Calculated properties

formula; space group; case; functional; remark; result; experiment
trigonal beryllium sulphide; P-3m1; -3% biaxial strain parallel to (0001), zero out-of-plane strain; SevenNet-0+D3(BJ) (machine-learned potential); -; "strain energy Es 18.75 meV/atom; average in-plane stress (tensile positive) -6.497 GPa"; -
orthorhombic CsBrF2; Pnnm; +0.5% biaxial strain parallel to (010); HSE06; -; computed bandgap 5.19 eV; -
hexagonal ZrAuZn4; P6/mmm; -; r2SCAN; without LO-TO splitting; highest-frequency Γ mode without LO–TO splitting 223 cm-1; -
Cs2TeCl4Br2; I4/mmm; -; r²SCAN+D3(BJ)-ATM; -; computed bandgap 2.40 eV; -
orthorhombic CsHO; Cmc21; -; G0W0+BSE; -; "binding energy of the lowest zero-momentum exciton 0.692 eV; RI at 589 nm (incl. excitons) 1.776"; -
trigonal Fe2Co3Ge; P-3m1; -; MS-PBEl; -; "N(E) within ~0.2 eV of EF 0.396 states/eV per atom; spin polarization around the Fermi energy -16.21 %; max. atomic spin moment ms 3.003 μ_B"; -
InWN3; P21/m; -; PBEsol; -; average In-site bond length (6 nearest neighbors) 2.412 Å; -
orthorhombic tantala; Fdd2; at the lattice parameters of V2O5; r2SCAN; -; computed bandgap 2.93 eV; Ta2O5 (phase not stated): band gap 4.0 eV (n-type)
Y3BiS4Se2; Pm; -; r²SCAN+D3(BJ); doubtful; hole effective mass (harmonic mean over directions) 1.927 m_0; -
tetragonal HfIr2B2; I4/mmm; -; LDA; -; ΔEf -0.69 eV/atom; -
rhombohedral ordered In0.2Ga0.8P; R3m; -; rev-vdW-DF2; -; hole effective mass (harmonic mean over directions) 0.213 m_0; -
rhombohedral SrPtCuZn; R3m; uniaxially strained by +2.4% along [1-100]; PET-OMat-S (machine-learned potential); -; mean atomic volume 22.3 Å3/atom; -
ZnMoN2; P63/mmc; +1% biaxial strain in the (0001) plane; r2SCAN; -; mean atomic volume 10.0 Å3/atom; -
Y2ZnIn; Fm-3m; +0.5% biaxial strain in the (110) plane; HSE06; -; minimum optical phonon frequency ω_min at the Γ point (imaginary modes negative) 111.3 cm-1; -
cubic ScPdCdZn; F-43m; at the lattice parameters of ScPdAuZn; HSE06; -; computed bandgap 0.00 eV; -
trigonal Al3BN3Sb; P3m1; -; MACE-MPA-0 (machine-learned potential); doubtful: the cell is unstable against strain in DFT; bulk modulus K 124 GPa; -